Calculated properties

the reaction Mo(EtCp)* + H* → Mo* + EtCpH* on Mo(110), EtCpH: 1-ethylcyclopentadiene by r²SCAN+rVV10//rev-vdW-DF2 (remark: the same calculation in rev-vdW-DF2 missed its lab check; the saddle is only one stage's, and another may be higher; DFT didn't follow the whole path) → activation barrier with respect to the separately adsorbed reactants 2.02 eV
reaction MoF* + H* → Mo* + HF* on Mo/Si-terminated tetragonal MoSi2(110) by rev-vdW-DF2 (remark: this method missed its lab check; the saddle is only one stage's, and another may be higher; DFT didn't follow the whole path) → activation barrier with respect to the separately adsorbed reactants 1.81 eV